DFT results

GGA-PBE gives Sn₂Co₆VGe₄ (P6/mmm) a unit-cell edge length a of 5.116 Å and a c lattice constant of 8.035 Å.